wurtzite GaN co-doped with Sr (8.33% of cation sites) and Ti (8.33% of cation sites), stress-free, one quasi-random Ga40Sr4Ti4N48 cell by r²SCAN+rVV10 (remark: not checked against measurements) -> c-axis longitudinal acoustic velocity with piezoelectric stiffening 7.39 km/s
wurtzite GaN co-doped with Mg (8.33% of cation sites) and Ta (4.17% of cation sites), stress-free, one quasi-random Ga42Mg4Ta2N48 cell by DFT-HSE06 (remark: not checked against measurements) -> c-axis longitudinal acoustic velocity with piezoelectric stiffening 7.73 km/s